First-principles data

When Y4CoPd3Sb4(210) (P-43m, no. 215) is calculated with r2SCAN+rVV10, the WF is 3.74 eV.
We ran r²SCAN on FeNiAs(110) (P4/nmm, no. 129) and found that its WF is 4.48 eV.
When NaZnBi(010) (Pnma, no. 62) is calculated with r2SCAN+rVV10, the WF is 3.55 eV.
When ScRe2Os2B3C2(10-12) (P63/mmc, no. 194) is calculated with r²SCAN, the WF is 4.87 eV.
We ran PBEsol on V3W2C3(112) (I4/mmm, no. 139) and found that its WF is 4.15 eV.
When the (210) surface of Ta2IrSi (P42/n) is calculated with r²SCAN, the WF is 4.35 eV.
We ran PBEsol on VFe(102) (I4/mcm, no. 140) and found that its WF is 4.37 eV.
When Sc2Au4ZnAl(01-12) (P-3m1, no. 164) is calculated with r²SCAN, the WF is 3.98 eV.
We ran r²SCAN on Ni2Th7N5(111) (Cmmm, no. 65) (ISPIN = 1) and found that its WF is 2.60 eV.
When the (001) facet of manganese bismuthide (MnBi) (P4/nmm, no. 129) is calculated with r2SCAN+rVV10, the WF is 4.44 eV.
We ran r²SCAN on Fe2ZnAl3(102) (I4122, no. 98) and found that its WF is 4.44 eV.
We ran r²SCAN on the (110) surface of V3Zn2N (P4132) and found that its WF is 4.26 eV.
We ran r²SCAN on TiW4Si3(321) (I4/mcm, no. 140) and found that its WF is 4.35 eV.
When the (10-1) facet of titanium tritelluride (TiTe3) (P21/m, no. 11) is calculated with r2SCAN+rVV10, the WF is 4.59 eV.
We ran r²SCAN on IrTeO6(02-21) (R-3, no. 148) and found that its WF is 6.30 eV.
When the (110) surface of MnFe2PtB2 (I41md) is calculated with r²SCAN, the WF is 4.86 eV.
We ran r²SCAN on Rh2WO6(211) (P42/mnm, no. 136) and found that its WF is 5.64 eV.
We ran r²SCAN on FeRu2B(21-30) (P63/mmc, no. 194) and found that its WF is 4.26 eV.
We ran r²SCAN on the (111) facet of trimanganese silicide (Mn3Si) (Pm-3n, no. 223) and found that its WF is 4.08 eV.
We ran r²SCAN on VPd5S(001) (P4/mmm, no. 123) and found that its WF is 5.39 eV.
When MnIrSi(111) (Pnma, no. 62) is calculated with r²SCAN, the WF is 4.50 eV.
When LiGeTe2(11-26) (R-3m, no. 166) is calculated with r2SCAN+rVV10, the WF is 5.00 eV.
We ran r²SCAN on Zr3Co(001) (Cmcm, no. 63) and found that its WF is 2.99 eV.
When half-Heusler ZrRuSb(110) is calculated with r²SCAN, the WF is 3.91 eV.